Simulation summary

Crystal, Symmetry, System, Theory, Remark, Result
(1 0 0)-oriented Ta2Ru5As surface, Pbam, film thickness 13.5 Å, HSE06, -, density of states within about 0.2 eV of the Fermi level 0.340 states/eV per atom
NiTa2O6, P42/mnm, "Zn substituting for Ta, 1 in 8", r²SCAN, -, net spin moment of the cell 5.002 μB; largest spin moment on one atom 1.515 μB
In2SnTeO8, Cmmm, "substitutional Bi impurity at the Sn site (BiSn), 1/4 substitution", HSE06, -, calculated gap between filled and empty levels 0.000 eV
(1 0 1)-oriented HfTaGe surface, P4/nmm, film thickness 10.2 Å, HISS+SOC, doubtful: it includes the strain energy of another functional's geometry, surface energy 3.1 J/m2
chalcopyrite CdGeAs2, I-42d, "Cu substituting for Ge, 1 in 8", r2SCAN+D3(BJ), -, calculated gap between filled and empty levels 0.000 eV
TiSi4C5, Imm2, "neutral missing Ti atom (VTi), supercell of 50 atoms", HSE06, -, mean outward shift of the defect site's first shell of neighbours -0.162 Å; largest shift of a host atom 0.692 Å
BaSnGe, P2/c, -, r²SCAN, -, density 5.687 g/cm³; mean distance to the nearest neighbour 2.923 Å; lattice constant a 5.512 Å; lattice constant b 8.984 Å; lattice constant c 7.751 Å; β of the conventional cell 90.47 °
SrInN, -, "(100) film, about 10 Å thick (on the ordered crystal's own axes), with Tl for the outermost In", PBEsol, -, work function 3.2 eV
D019 MoCo3, -, "substitutional Cd impurity at the Mo site (CdMo), 1/6 substitution", PBEsol, -, density of states within about 0.4 eV of the Fermi level 1.142 states/eV per atom; net spin moment of the cell 0.000 μB; largest spin moment on one atom 0.000 μB
TiTaWAl, -, "(110) film, about 12 Å thick", SOGGA, -, density of states within about 0.2 eV of the Fermi level 0.780 states/eV per atom
Ni6In2C, Fm-3m, "(111) surface, 8.6 Å film", r²SCAN, -, mean distance to the nearest neighbour 2.055 Å; distance between the film's outermost nuclei 7.197 Å; shortest distance between two atoms 1.854 Å
Rh3Cu, I4/mmm, -, r²SCAN, -, lattice constant a 3.744 Å; lattice constant c 7.554 Å
RhIn2, Fm-3m, "(110) surface, 11.1 Å film", mBEEF, -, density of states within about 0.2 eV of the Fermi level 0.505 states/eV per atom
FeAsO4, C2, "neutral missing Fe atom (VFe), relative to the pure elements, supercell of 24 atoms", r²SCAN, -, formation energy 8.4 eV
AgCu3In, P-1, -, HSE06, -, density of states within about 0.2 eV of the Fermi level 0.225 states/eV per atom
(10-10)-oriented TiCu2 surface, P63/mmc, film thickness 4.2 Å, HSE12, doubtful: it includes the strain energy of another functional's geometry, surface energy 1.7 J/m2
(10-10)-oriented Sc4Rh2NiGa surface, R-3m, film thickness 5.2 Å, HSE06, -, calculated band gap 0.0 eV
SrTe, P63/mmc, "(10-10) surface, 4.0 Å film", r²SCAN, -, ionization energy 4.7 eV
Ti3CN2, P4/nmm, "neutral missing Ti atom (VTi) (next to 6 N), supercell of 48 atoms", LDA, -, density of states within about 0.4 eV of the Fermi level 0.319 states/eV per atom
CrPO4F, C2/c, "neutral P interstitial, 28-atom cell", r²SCAN, -, largest shift of a host atom 2.967 Å
Y3Ru2Ni, P4/mmm, -, LDA, -, density of states within about 0.4 eV of the Fermi level 0.579 states/eV per atom
(0 1 0)-oriented PbSnSSe surface, P21/m, film thickness 6.3 Å, TPSS, -, calculated smallest direct gap 1.076 eV
CoRuCu10, Cm, -, PBEsol, -, bulk modulus 181 GPa
(11-20)-oriented Ca2LaN2 surface, R-3m, film thickness 3.7 Å, HISS, doubtful: it includes the strain energy of another functional's geometry, surface energy 0.6 J/m2